Br8 K1 Na2 Nb1 in No. 2 was studied in r2SCAN+rVV10, where its formation energy from the elements equals -1.4 eV/atom. Within r2SCAN+rVV10, Ag1 Eu1 Gd1 Te3 in No. 11 is found to have a plasma frequency ω_p of 0.41 eV, a Fermi velocity v_F (rms) of 1.34 ×10⁵ m/s, a ρλ of 707 ×10⁻¹⁶ Ω m², an ω_p,min of 0.15 eV, a maximum plasma frequency of 0.49 eV and a resistivity–mean free path product along the best axis of 492 ×10⁻¹⁶ Ω m². Within r2SCAN, cubic perovskite BaZrO3 is found to have a splitting of the top two valence bands of 0.00 eV. Ce1 K2 Te4 Th1 in No. 10 was studied in r2SCAN+rVV10, where its formation energy from the elements equals -1.5 eV/atom. TlNpSn2Cl8 in P-1 was studied in r2SCAN+U, where its magnetization equals 0.12 T. Mo1 Na1 O5 P1 in No. 15 was studied in r2SCAN+U, where its formation energy relative to the convex hull equals 0.0 meV/atom and its volumetric mass density equals 4.00 g cm⁻³. Al4 Au3 Sr1 in No. 123 was studied in r2SCAN, where its reflection dip wavelength λ_dip equals 450 nm and its dip reflectance equals 34 %. Within r2SCAN, In1 Mg1 Pd1 Sn1 in No. 156 is found to have an optical dielectric constant (real part, 633 nm) of -11 and an imaginary part of the dielectric function at 633 nm of 32. BaFe2Si2O7 in P21/c was studied in r2SCAN+U, where its volume equals 13 A^3/atom. Li2 Nb1 O6 U1 in No. 14 was studied in r2SCAN+U, where its volume equals 12 A^3/atom. Within r2SCAN, Ni1 O1 Te1 in No. 129 is found to have a bulk modulus K of 80 GPa. Co2 Ge4 Y3 in No. 12 was studied in r2SCAN, where its 4p-projected electron count per Ge site in the occupied bands equals 3.0 and its centroid of the occupied Ge 4p PDOS (E_F = 0) equals -3.05 eV.